First-principles data

CaBiO3 in #148
functional: LDA
remark: doubtful: it includes the strain energy of another functional's geometry
formation energy from the elements: -2.1 eV/atom

Rb2NbI6 in #225
functional: PET-OMAD-S (machine-learned potential)
formation energy from the elements: -1.1 eV/atom

In5Sb3S3 in Pmm2
functional: r2SCAN
formation energy from the elements: -0.4 eV/atom

Nb5Au in #65
functional: SevenNet-l3i5 (machine-learned potential)
formation energy from the elements: 0.0 eV/atom

Mg4Sc4CoNi in Cmmm
functional: PBEsol
formation energy from the elements: -0.2 eV/atom

chalcopyrite zinc silicon phosphide
functional: r2SCAN
formation energy from the elements: -0.4 eV/atom
experimental value: formation enthalpy -0.321 eV/atom

V12IrRh3 in Fm-3
functional: r2SCAN
formation energy from the elements: -0.4 eV/atom

Co2In3AgCu4 in #38
functional: r2SCAN
formation energy from the elements: 0.1 eV/atom